Calculated properties

r²SCAN + spin-orbit coupling gives Pd$_{8}$NiMn$_{2}$ (C2/m, #12) a magnetic anisotropy energy density of 0.14 MJ/m³, an anisotropy energy E$_{ani}$ of 0.048 meV per magnetic atom and a spin magnetisation of 0.13 T.